r2SCAN+rVV10 gives SeO2 (space group P63/m) a shear modulus of 15 GPa and a Young modulus of 37 GPa.
r2SCAN+rVV10 predicts that LiInP2 (space group P-421m) has a shear modulus of 25 GPa and a Young modulus of 62 GPa.
r2SCAN meta-GGA gives monoclinic sodium antimonite (space group C2/c, monoclinic) a shear modulus of 22 GPa and a Young modulus of 55 GPa.
r2SCAN meta-GGA gives Zr3Ni3Sb4 (space group I-43d) a shear modulus of 69 GPa and a Young modulus of 176 GPa.
r2SCAN meta-GGA predicts that trigonal Ga7N6 (space group P3m1, trigonal) has a shear modulus of 86 GPa and a Young modulus of 221 GPa.
r2SCAN meta-GGA gives orthorhombic V2B3 (space group Cmcm, orthorhombic) a shear modulus of 254 GPa and a Young modulus of 591 GPa.
r2SCAN meta-GGA predicts that hexagonal BiIn2GaO5 (space group P-6m2, hexagonal) has a shear modulus of 51 GPa and a Young modulus of 138 GPa.
r2SCAN meta-GGA gives triclinic Ag2BeSiO4 (space group P1, triclinic) a shear modulus of 45 GPa and a Young modulus of 121 GPa.
r2SCAN meta-GGA gives rhombohedral Al6Ge4O15 (space group R3, rhombohedral) a shear modulus of 82 GPa and a Young modulus of 209 GPa.
r2SCAN meta-GGA predicts that Co3Ge2As (space group P-62m) has a shear modulus of 82 GPa and a Young modulus of 212 GPa.
r2SCAN+rVV10 predicts that tetragonal Ag2MgSiTe4 (space group I-42m, tetragonal) has a shear modulus of 14 GPa and a Young modulus of 37 GPa.
r2SCAN meta-GGA predicts that monoclinic lithium beryllium silicate (space group P21/c, monoclinic) has a shear modulus of 68 GPa and a Young modulus of 171 GPa.
r2SCAN+rVV10 predicts that pyrite-type tin dioxide has a shear modulus of 119 GPa and a Young modulus of 305 GPa. Experiment gives SnO2 (P42/mnm) a shear modulus of 101.7 GPa and a Young's modulus of 236 GPa (298 K).
r2SCAN meta-GGA predicts that tetragonal Sc2MgIr2Sb2 (space group I-42d, tetragonal) has a shear modulus of 57 GPa and a Young modulus of 150 GPa.
r2SCAN meta-GGA gives orthorhombic Cu4Se5S (space group Pmmn, orthorhombic) a shear modulus of 15 GPa and a Young modulus of 42 GPa.
r2SCAN meta-GGA predicts that rhombohedral scandium(III) selenide (space group R-3c, rhombohedral) has a shear modulus of 33 GPa and a Young modulus of 87 GPa.